When 2D TaOBrI (NbOI<sub>2</sub> prototype), Br top / I bottom (polar input structure, geometry optimized) is calculated with DFT-PBEsol (remark: the same calculation in r2SCAN+rVV10 missed its lab check; it has no polar well), the polar displacement of the metals along the metal-oxygen chain axis is 0.000 Å. When ML NbOBr<sub>2</sub> (structure type: NbOI<sub>2</sub>) (ε = +2% along the M–O chain direction, halogen-bridged axis held fixed, relaxed from a polar initial structure) is calculated with DFT-PBEsol (remark: the same calculation in r2SCAN+rVV10 missed its lab check), the polar displacement of the metals along the metal-oxygen chain axis is 0.170 Å.